| Formula | Case | Theory | Remark | Calculated band gap change of the undoped host at the same electron concentration in a jellium background [eV] | Optical effective mass of the undoped host with the same number of electrons added in a jellium background [m0] | Unscreened Drude plasma energy with the dopants replaced by jellium at the same free-electron density [eV] |
|---|---|---|---|---|---|---|
| bulk AlP (F-43m) in which 1.56% of the phosphorus sites are occupied by sulfur (impurity density 3.8×10²⁰ cm⁻³) | periodic charge-neutral doping, pristine r2SCAN lattice constants, SOC not included | LAK on r2SCAN geometries | the same calculation in HSE06 missed its lab check | -0.001 | 0.419 | 1.12 |